PF3 on CO-precovered Ru(0001) (5.7 CO/nm²), 1.59 nm² surface supercell
functional: r2SCAN+rVV10//rev-vdW-DF2
remark: the same calculation in rev-vdW-DF2 missed its lab check on clean surfaces; the clean surface's cell may differ in width
change in adsorption energy from the clean surface (positive if weaker): 0.15 eV

Rh(C2H4)2Cp adsorbed on Rh(111) precovered with 10.2 O per nm², 1.57 nm² surface supercell
functional: rev-vdW-DF2
remark: this method missed its lab check on clean surfaces; it binds differently on the clean surface
change in adsorption energy from the clean surface (positive if weaker): 0.25 eV

Ni(CO)4 on Al/Ni-terminated NiAl(110) in the presence of preadsorbed nickel (22.4 × 10¹⁴ atoms/cm²), 0.94 nm² surface supercell
functional: RPBE//rev-vdW-DF2
remark: the same calculation in rev-vdW-DF2 missed its lab check on clean surfaces; the surface itself rearranges; an adsorbed state may be short-lived; it may split as it lands; it binds differently on the clean surface
change in adsorption energy from the clean surface (positive if weaker): -2.13 eV

C/CoSi2(111) (adatom, Si-terminated surface, preadsorbed CO at 3.6 nm⁻²), 1.12 nm² surface supercell
functional: r2SCAN+rVV10//rev-vdW-DF2
remark: the same calculation in rev-vdW-DF2 missed its lab check on clean surfaces; the surface itself rearranges
change in adsorption energy from the clean surface (positive if weaker): 0.86 eV

atomic O adsorbed on Mo(110) precovered with 1.7 (CH3)3CN per nm², 1.75 nm² cell
functional: r2SCAN+rVV10//rev-vdW-DF2
remark: the same calculation in rev-vdW-DF2 missed its lab check on clean surfaces; the clean surface's cell may differ in width
change in adsorption energy from the clean surface (positive if weaker): -0.10 eV

SiH2Cl2 adsorbed on Ni/Si-terminated NiSi(111) precovered with 0.6 iPr-dad per nm², 1.54 nm² cell, iPr-dad: 1,4-diisopropyl-1,4-diazabutadiene
functional: optB88-vdW//rev-vdW-DF2
remark: the same calculation in rev-vdW-DF2 missed its lab check on clean surfaces; the clean surface's cell may differ in width
change in adsorption energy from the clean surface (positive if weaker): -0.08 eV

NH3(ad) on an Ir(111) slab preloaded with 1.2 C5H4Et groups per nm², 1.61 nm² surface supercell
functional: RPBE//rev-vdW-DF2
remark: the same calculation in rev-vdW-DF2 missed its lab check on clean surfaces; the clean surface's cell may differ in width
change in adsorption energy from the clean surface (positive if weaker): 0.27 eV

Cu(acac)2 adsorbed on Al-terminated θ-CuAl2(001) precovered with 2.7 CH3CH(CH2)CH3 per nm², 1.83 nm² cell, acac: acetylacetonate
functional: rev-vdW-DF2
remark: this method missed its lab check on clean surfaces; the surface itself rearranges; it may split as it lands; a bond is so stretched that an adsorbate may be little more than its pieces; the search may have missed a lower arrangement of the layer
change in adsorption energy from the clean surface (positive if weaker): 0.44 eV